Simulation summary

[r2SCAN + T-matrix and Boltzmann transport] β-gallium oxide, Cd atom occupying a Ga lattice site, octahedrally coordinated Ga site, q = -1, defect density 1e20 cm⁻³, without phonon-carrier scattering, orientation-averaged (remark: this method missed its lab check on dopants that give free carriers): lattice thermal conductivity at 300 K (with only the defect's mass change) = 18.1 W/(m K)
[r2SCAN + T-matrix and Boltzmann transport] α-Al2O3 in R-3c, S on O's site, charge +4, S relaxed off the site, like an interstitial beside a vacancy, no free-carrier scattering, 1e20 defects/cm³, averaged over directions (remark: this method missed its lab check on dopants that give free carriers; the defect's scattering is probably a little low): lattice thermal conductivity at 300 K (with only the defect's force-constant change) = 24.9 W/(m K)
[r2SCAN + T-matrix and Boltzmann transport] zinc-blende ZnSe in F-43m, F atom occupying a Se lattice site, q = +1, F relaxed off-site, no electron–phonon scattering (remark: this method missed its lab check on dopants that give free carriers; the defect's scattering is probably a little low; rough, as a distortion around the defect is nearly unstable): lattice thermal conductivity at 300 K (1e17 defects/cm³) = 18.1 W/(m K), lattice thermal conductivity at 300 K (1e18 defects/cm³) = 17.8 W/(m K), lattice thermal conductivity at 300 K (1e19 defects/cm³) = 15.3 W/(m K), lattice thermal conductivity at 300 K (1e20 defects/cm³) = 8.68 W/(m K), lattice thermal conductivity at 300 K (1e21 defects/cm³) = 3.34 W/(m K)
[r2SCAN + T-matrix and Boltzmann transport] wurtzite gallium nitride, La atom occupying a Ga lattice site, 1×10²⁰ defects per cm³ in the +1 charge state, 1 unpaired spin each, without phonon-carrier scattering, isotropic average (remark: this method missed its lab check on dopants that give free carriers; leaves out scattering by the defect's spin or reorientation; rough, as its electronic state depends on the k-points; sensitive to a small gap between the defect's levels): lattice thermal conductivity at 300 K (with only the defect's mass change) = 144 W/(m K)
[r2SCAN + T-matrix and Boltzmann transport] bixbyite In2O3 in Ia-3, interstitial Na, charge +1, no free-carrier scattering (remark: this method missed its lab check on dopants that give free carriers; the defect's scattering is probably a little low): lattice thermal conductivity at 300 K (1e17 defects/cm³) = 13.4 W/(m K), lattice thermal conductivity at 300 K (1e18 defects/cm³) = 13.4 W/(m K), lattice thermal conductivity at 300 K (1e19 defects/cm³) = 13.3 W/(m K), lattice thermal conductivity at 300 K (1e20 defects/cm³) = 12.3 W/(m K), lattice thermal conductivity at 300 K (1e21 defects/cm³) = 8.80 W/(m K)
[HSE06 (partly with r2SCAN force constants) + T-matrix and Boltzmann transport] monoclinic zirconia, interstitial H atom, q = +1, without scattering by free carriers, defect density 1e20 cm^-3, a < b < c setting (remark: the same calculation in r2SCAN missed its lab check on dopants that give free carriers; the defect's scattering is probably a little low; the host's anharmonic force constants fit less well than usual): lattice thermal conductivity at 300 K (along b) = 11.3 W/(m K)
[HSE06 (partly with r2SCAN force constants) + T-matrix and Boltzmann transport] 3C-SiC in F-43m, Mg on C's site, charge +1, 1 unpaired electron, Mg relaxed off the site, like an interstitial beside a vacancy, no free-carrier scattering (remark: the same calculation in r2SCAN missed its lab check on dopants that give free carriers; the defect's scattering is probably a little low; leaves out scattering by the defect's spin or reorientation; may not be converged in the phonon mesh; rough, as its electronic state depends on the k-points): lattice thermal conductivity at 300 K (1e17 defects/cm³) = 536 W/(m K), lattice thermal conductivity at 300 K (1e18 defects/cm³) = 497 W/(m K), lattice thermal conductivity at 300 K (1e19 defects/cm³) = 350 W/(m K), lattice thermal conductivity at 300 K (1e20 defects/cm³) = 157 W/(m K)
[r2SCAN + T-matrix and Boltzmann transport] β-silicon nitride in P63/m, Bi atom occupying a Si lattice site, 1E20 defects/cm3 of charge -1, Bi shifted off its lattice site (interstitial-like, adjacent vacancy), no phonon scattering by carriers, direction-averaged (remark: this method missed its lab check on dopants that give free carriers; the defect's scattering is probably a little low; this method makes the pure crystal's conductivity far too high): lattice thermal conductivity at 300 K (with only the defect's force-constant change) = 87.6 W/(m K)
[PBEsol (partly with r2SCAN force constants) + T-matrix and Boltzmann transport] indium gallium zinc oxide in R3m, K atom occupying an In lattice site, ordered host, defect charge -2, defect density 1E20/cm³, carrier scattering of phonons omitted, direction-averaged (remark: the same calculation in r2SCAN missed its lab check on dopants that give free carriers; the defect's scattering is probably a little low; the real, disordered material conducts heat much less well): lattice thermal conductivity at 300 K (free paths limited by boundaries to 20 nm) = 4.97 W/(m K), lattice thermal conductivity at 300 K (free paths limited by boundaries to 100 nm) = 8.54 W/(m K), lattice thermal conductivity at 300 K (free paths limited by boundaries to 1000 nm) = 14.0 W/(m K)
[HSE06 (partly with r2SCAN force constants) + T-matrix and Boltzmann transport] zinc-blende GaAs in F-43m, Zr on Ga's site, neutral, 1 unpaired electron, 1e20 defects/cm³ (remark: the same calculation in r2SCAN missed its lab check; leaves out scattering by the defect's spin or reorientation; from a small supercell, whose images affect the defect strongly): lattice thermal conductivity at 300 K (free paths limited by boundaries to 20 nm) = 5.73 W/(m K), lattice thermal conductivity at 300 K (free paths limited by boundaries to 100 nm) = 10.5 W/(m K), lattice thermal conductivity at 300 K (free paths limited by boundaries to 1000 nm) = 15.4 W/(m K)
[PBEsol (partly with r2SCAN force constants) + T-matrix and Boltzmann transport] ZB indium phosphide, Cr atom occupying an In lattice site, charge-neutral, N↑ − N↓ = 3 (remark: the same calculation in r2SCAN missed its lab check; leaves out scattering by the defect's spin or reorientation; rough, as it's largely extrapolated to long waves; rough, as its electronic state depends on the k-points; sensitive to a small gap between the defect's levels): lattice thermal conductivity at 300 K (1e21 defects/cm³) = 3.01 W/(m K)
[PBEsol (partly with r2SCAN force constants) + T-matrix and Boltzmann transport] carbon in Fd-3m, substitutional Se, defect charge +1, spin moment 1 μB, 1×10²⁰ defects per cm³, phonon-electron scattering not included (remark: the same calculation in r2SCAN missed its lab check on dopants that give free carriers; leaves out scattering by the defect's spin or reorientation; from a small supercell, whose images affect the defect strongly): lattice thermal conductivity at 300 K (with only the defect's mass change) = 592 W/(m K), lattice thermal conductivity at 300 K (with only the defect's force-constant change) = 450 W/(m K)